{"formula": "SnGe2", "sg": "C2/m", "case": "+2% biaxial strain in the (001) plane", "xc": "PBEsol", "lattice constant a [Å]": 14.22, "lattice constant b [Å]": 4.303, "lattice constant c [Å]": 5.912, "density [g/cm³]": 5.367, "mean distance to the nearest neighbour [Å]": 2.542, "shortest distance from Sn to its first shell of neighbours [Å]": 2.647}
{"formula": "HfTiO4", "sg": "Pmmm", "xc": "HSE06", "calculated smallest direct gap [eV]": 3.396}
{"formula": "AgNi3Al4", "sg": "P4/mmm", "xc": "PET-OMat-S (machine-learned potential)", "elastic constant C44 [GPa]": 76.44, "Poisson's ratio (Hill average)": 0.320, "longitudinal speed of sound in a polycrystal [km/s]": 5.826, "transverse speed of sound in a polycrystal [km/s]": 2.999, "elastic Debye temperature [K]": 424.0}
{"formula": "Sc2YN3", "sg": "C2/m", "xc": "PET-MAD-S 1.6 (machine-learned potential)", "volume [Å³/atom]": 12.5}